{"formula": "(101)-oriented tetragonal V-Pt-Zn compound V₂Pt₃Zn surface", "sg": "P4/mmm, #123", "case": "film thickness 10.6 Å", "xc": "SOGGA", "vacuum work function [eV]": 4.4}
{"formula": "monoclinic Se₂SnTe₂Ti", "sg": "P2/m, #10", "case": "freestanding sheet, 1-layer slab", "xc": "HSE03+SOC", "remark": "doubtful", "vacuum work function [eV]": 5.4}
{"formula": "Sc-Au-Zn-Al compound ScAuZnAl", "case": "(110) thin film, ~9 Å thick, outermost Zn replaced by Cd", "xc": "HSE06", "vacuum work function [eV]": 4.1}
{"formula": "hexagonal copper titanium germanide (CuTiGe)", "sg": "P6₃mc, #186", "case": "(112̄0) surface, film thickness 6.1 Å", "xc": "r2SCAN+SOC", "vacuum work function [eV]": 4.5}
{"formula": "La2NiAgZn", "sg": "P21/m", "case": "(001) surface, 6.9 Å film", "xc": "r2SCAN", "vacuum work function [eV]": 2.9}
{"formula": "trigonal lanthanum palladium boride (La₂Pd₆B)", "sg": "P3̄m1, #164", "case": "(0001) surface, film thickness 5.3 Å", "xc": "HSE06", "remark": "doubtful", "vacuum work function [eV]": 3.5}
{"formula": "(010)-oriented monoclinic Y-Pt-In compound YPt₂In surface", "sg": "P2₁/m, #11", "case": "film thickness 6.5 Å", "xc": "SOGGA", "vacuum work function [eV]": 4.0}
{"formula": "(001)-oriented cubic PPtS surface", "sg": "P2₁3, #198", "case": "film thickness 5.8 Å", "xc": "r2SCAN+D3(BJ)", "vacuum work function [eV]": 5.0}
{"formula": "monoclinic strontium platinum indium antimonide (SrPt₂InSb)", "sg": "P2₁/m, #11", "case": "(100) surface, film thickness 9.4 Å", "xc": "r2SCAN", "vacuum work function [eV]": 3.9}
{"formula": "orthorhombic titanium cobalt phosphide (TiCoP)", "sg": "Pnma, #62", "case": "(010) surface, film thickness 3.5 Å", "xc": "MS1", "vacuum work function [eV]": 4.3}
{"formula": "(100)-oriented tetragonal Mo-Pt-Ni compound MoPtNi₂ surface", "sg": "I4̄m2, #119", "case": "film thickness 7.3 Å", "xc": "PBEsol", "vacuum work function [eV]": 5.1}
{"formula": "(100)-oriented orthorhombic Sr-Ag-Zn-In compound SrAgZn₂In surface", "sg": "Imm2, #44", "case": "film thickness 6.5 Å", "xc": "r2SCAN", "vacuum work function [eV]": 3.4}
{"formula": "(010)-oriented monoclinic Pt-Ag compound PtAg₃ surface", "sg": "C2/m, #12", "case": "film thickness 7.1 Å", "xc": "HSE06", "vacuum work function [eV]": 4.3}
{"formula": "Pd7ZnSb2As2", "sg": "I4/mmm", "case": "(001) surface, 14.9 Å film", "xc": "GAM", "vacuum work function [eV]": 4.5}
{"formula": "Sn3Te", "sg": "P4/mmm", "case": "(110) surface, 12.3 Å film", "xc": "LDA", "vacuum work function [eV]": 4.2}
{"formula": "tetragonal titanium germanide (Ti₂Ge)", "sg": "P4/nmm, #129", "case": "(101) surface, film thickness 9.7 Å", "xc": "optB88-vdW", "vacuum work function [eV]": 3.2}